[r2SCAN+D3(BJ)] In₄TeSe₂S in Cm: hole effective mass (harmonic mean over directions) = 0.274 m₀
[LDA] 4H-GaSe, two-dimensional (2D) nanosheet, 2-layer-thick film: hole effective mass (harmonic mean over directions) = 1.995 m₀
[revPBE+D3(BJ)] InAlS₃ in Cm: hole effective mass (harmonic mean over directions) = 0.785 m₀
[r2SCAN] CsKGe₂I₆ in R3m: hole effective mass (harmonic mean over directions) = 0.193 m₀, highest Γ-point phonon frequency of the simulation cell = 172.2 cm⁻¹
[optB88-vdW] ordered W₀.₅Mo₀.₅Se₂ in Pmmn, two-dimensional (2D) nanosheet, 2-layer-thick film: hole effective mass (harmonic mean over directions) = 1.270 m₀
[PBEsol] CsKZnS2O6 in R3m (remark: doubtful): hole effective mass (harmonic mean over directions) = 4.820 m₀
[WC] LiAgI₂O₆ in P3: hole effective mass (harmonic mean over directions) = 1.777 m₀
[PBEsol+D3(BJ)] CsMgBr3 in R-3m: hole effective mass (harmonic mean over directions) = 1.020 m₀
[rev-vdW-DF2] ordered GeS₀.₅Se₀.₅ in P2₁/m: hole effective mass (harmonic mean over directions) = 0.466 m₀
[PBE] Sn₂GeSiO₈ in C2 (remark: doubtful): hole effective mass (harmonic mean over directions) = 4.629 m₀
[LDA] Li₂NbBiO₆ in R3̄: hole effective mass (harmonic mean over directions) = 2.171 m₀
[PBEsol] Al₂TaNbO₈ in Cm (remark: doubtful): hole effective mass (harmonic mean over directions) = 1.228 m₀